GeTe (R3m), polar rhombohedral structure, shear along [10-11] on (01-1-1), other stresses fully relaxed | DFT (r2SCAN) (remark: on a coarse k-mesh that may miss the band edges) | Eg at the highest stress reached with r2SCAN: 0.81 eV
BN (F-43m), cleavage on the (111) plane, cut between atomic planes 1.56 Å apart, with B outermost on one side and N on the other | DFT (r2SCAN) (remark: may depend on the slab's thickness; on a k-mesh that may miss the band edges) | calculated band gap at large rigid separation: 0.00 eV
MgAl2O4 (Fd-3m), spinel structure, in tension along [111], other stresses relaxed | DFT (r2SCAN) (remark: on a coarse k-mesh that may miss the band edges) | Eg at the highest stress reached with r2SCAN: 3.88 eV
KTaO3 (Pm-3m), cubic perovskite structure, in tension along [111], other stresses relaxed | DFT (r2SCAN) (remark: run without spin, though a magnetic state lies lower at the highest stress; on a k-mesh that may miss the band edges; past the first instability in r2SCAN) | calculated band gap at 1% tensile strain: 2.59 eV | calculated band gap at 2.5% tensile strain: 2.54 eV | calculated band gap at 5% tensile strain: 2.43 eV | calculated band gap at 7.5% tensile strain: 2.31 eV | calculated band gap at 10% tensile strain: 2.17 eV | calculated band gap at 12.5% tensile strain: 2.02 eV